fcc copper(001) slab, 3.6 Å film
functional: DFT (LDA)
work function φ: 5.12 eV
experiment: work function 4.59 eV (fcc, single crystal, (001) face)

SnGeSe₄, In_Ge in a sheet, 16.7% In
functional: DFT-PBE
work function φ: 5.91 eV

CuTe (cupric telluride), Cl_Te in a sheet, 25% Cl
functional: DFT-PBE
remark: doubtful
work function φ: 4.88 eV

BiSbTa₂Se₈, nanosheet
functional: DFT-r2SCAN
work function φ: 5.63 eV